First-principles data

Task: estimate the r²SCAN-D4/SMD//B3LYP-D4 result for Si–C scission (cluster: Si(OH)$_2$F-CH$_3$, model for: low-k OSG, etchant: aq. HF$_2$⁻) (1 M etchant, +3 explicit H2O, direct reaction, no adduct formed) (remark: this method missed its lab check).
Answer: reactant-complex free energy at 25 °C, referenced to the free reactants 1.3 kJ/mol, Gibbs energy of the transition state relative to the separated reactants (Si-F forms, Si-C breaks and H transfer, 25 °C) 126.7 kJ/mol and Gibbs free energy of the product complex relative to the separated reactants at 25 °C -103.5 kJ/mol

Q: What does PBE0-D3(BJ)/SMD//B3LYP-D4 give for the aqueous cleavage of the Si-C bond of Si(OH)3-CH2SiH3 (a cluster model of SiC or SiCO) by acid hydrolysis with H3O⁺ (no further explicit waters, etchant at 1 mol/L, direct path with no adduct) (remark: this method missed its lab check; with so few waters the separated reactants lie too high, so the etchant seems too reactive)?
A: The reactant-complex free energy at 25 °C, referenced to the free reactants is -12.8 kJ/mol, the relative Gibbs free energy of transition state 1 (H transfer, 25 °C, separated reactants = 0) is 107.4 kJ/mol, the G(intermediate) − G(separated reactants) with the bond still intact at 25 °C is 74.8 kJ/mol, the Gibbs energy of the second transition state relative to the separated reactants (Si-O forms and Si-C breaks, 25 °C) is 89.7 kJ/mol and the Gibbs free energy of the product complex relative to the separated reactants at 25 °C is -28.7 kJ/mol.

Q: What does PBE0-D3(BJ)/SMD//B3LYP-D4 give for the cleavage of the Ge-N bond by aqueous F⁻ in the Ge(OH)$_3$-NH$_2$ cluster model of an oxidized Ge nitride surface (1 M etchant, 3 more waters treated explicitly, associative channel) (remark: this method missed its lab check)?
A: The reactant-complex free energy at 25 °C, referenced to the free reactants is 13.2 kJ/mol, the Gibbs free energy change at 25 °C from the separated reactants to transition state 1 (Ge-F bond-forming step) is 30.7 kJ/mol, the ΔG of the first intermediate (adduct) vs. separated reactants at 25 °C is 17.8 kJ/mol, the ΔG of TS2 vs. separated reactants (H transfer, 25 °C) is 32.6 kJ/mol, the G(INT2, adduct) − G(separated reactants) at 25 °C is 27.9 kJ/mol and the ΔG‡ for H transfer via TS3 measured from the separated reactants at 25 °C is 27.8 kJ/mol.

Q: What does DLPNO-CCSD(T)/CBS//B3LYP-D4 plus ωB97M-V/SMD solvation give for water-induced Ge–Si bond scission in aqueous GeH$_3$-SiH$_3$ (a molecular model of SiGe) (in neat water with 3 additional explicit waters, direct route without adduct formation) (remark: this method missed its lab check)?
A: The reactant-complex free energy at 25 °C, referenced to the free reactants is 23.8 kJ/mol, the ΔG(TS1) vs. separated reactants (Ge-O forms, Ge-Si breaks, 25 °C) is 213.7 kJ/mol, the Gibbs energy with respect to the infinitely separated reactants of the intermediate with the bond cleaved and a new group attached to the centre at 25 °C is 195.3 kJ/mol and the Gibbs free energy of the product complex relative to the separated reactants at 25 °C is 22.0 kJ/mol.